First-principles data

Calculations on the point defect N(i) in 4H-SiC (polytype 4H, defect charge +2, total spin 1/2, point group close to Cs) with DD-PBE0 on HSE06 geometries yield a net spin magnetization summed over all C sites of 0.38 electrons, a net spin magnetization summed over all N sites of 0.44 electrons and a net spin magnetization summed over all Si sites of 0.17 electrons.

With PBE0-D3(BJ)//ωB97X-D3(BJ), we obtain for the gas-phase ion-pair formation e⁻ + GaCl2(NMe2) → GaCl2⁻ + NMe2⁺ + e⁻ (remark: not checked against measurements; a ground state's spin is unsure; the ion is taken intact, though it has a lower isomer) a thermochemical threshold at 0 K of 8.71 eV.